DFT results

Crystal & Space group & Theory & Coulomb repulsion μ* for phonons of 25 meV \\
\hline
LuS (lutetium monosulfide) & P-6m2, no. 187 & a calculation of the electrons' pair interaction (RPA screening on LDA's bands, with Morel-Anderson retardation) & 0.20 \\
O2 S2 Sc3 & R-3m, no. 166 & a calculation of the electrons' pair interaction (RPA screening on LDA's bands, with Morel-Anderson retardation) & 0.16 \\
Hf2Zr5NbN8 & Immm & a calculation of the electrons' pair interaction (RPA screening on LDA's bands, with Morel-Anderson retardation) & 0.09 \\
Zr6TiN6H2 & R-3m & a calculation of the electrons' pair interaction (RPA screening on LDA's bands, with Morel-Anderson retardation) & 0.09 \\